First-principles data

[optB88-vdW] SrCaHg4 (Cm): N(E) within ~0.4 eV of E_F = 0.563 states/eV per atom